Simulation summary

r2SCAN+rVV10 run on SiCl₂ on the hydroxylated (0001) face of alpha-phase Al₂O₃ bearing 15.3 bridging OH nm⁻², adsorbed without dissociation, 0.73/nm² finished: shortest interfacial Si-O bond, adsorbate Si to substrate O = 1.80 angstrom, O-H(surf)···Cl hydrogen bond length (shortest, H···Cl) = 2.32 angstrom, largest Δd(Si-Cl) on adsorption = 0.106 angstrom